{"compound": "LaZnSi", "space_group": "P6̄m2", "method": "HISS", "calculated energy gap [eV]": 0.0}
{"compound": "HfZr₂TiS₈", "space_group": "C222", "method": "HSEsol", "calculated direct gap Eg,dir [eV]": 0.566}
{"compound": "ZnSiAs2", "space_group": "I-42d", "system": "on the lattice of SnSiAs2", "method": "PBEsol", "D(E) averaged from about 0.2 eV below to about 0.2 eV above EF [states/eV per atom]": 0.330}
{"compound": "Ni₅Al₄Ge", "space_group": "P4/mmm", "method": "r2SCAN", "formation energy per atom [eV/atom]": -0.5}
{"compound": "Ca2CrO3Cl", "space_group": "P4/nmm", "method": "PET-OMat-S+D3(BJ) (machine-learned potential)", "lowest zone-center optical phonon frequency (negative if imaginary) [cm⁻¹]": -37.54}
{"compound": "Y3O4Br", "space_group": "P4/mmm", "method": "WC", "conduction-band effective mass [mₑ]": 0.40}
{"compound": "C2H12F6N6Ti", "space_group": "C2/m", "system": "+2.4% biaxial strain in the (001) plane", "method": "r2SCAN+D3(BJ)", "calculated energy gap [eV]": 3.4}
{"compound": "Rb₂Ag₂HfSe₄", "space_group": "C222", "method": "revTPSS", "calculated direct gap Eg,dir [eV]": 2.175}
{"compound": "BaCo₂Si", "space_group": "P6₃/mmc", "system": "biaxially strained by -3.6% in the (0001) plane", "method": "PBEsol", "remark": "doubtful", "strain component in the direction normal to (0001) [%]": 1.832}
{"compound": "MgScTa", "space_group": "I4mm", "method": "r2SCAN", "bulk modulus B0 [GPa]": 78}
{"compound": "Na₂FeGeS₄", "space_group": "C2", "system": "parallel (FM) spin order", "method": "PBEsol", "volume [A^3/atom]": 22}
{"compound": "CH₈N₄O₄Te", "space_group": "P1̄", "system": "biaxially strained by -1% in the (100) plane", "method": "r2SCAN+D3(BJ)", "volume [A^3/atom]": 9}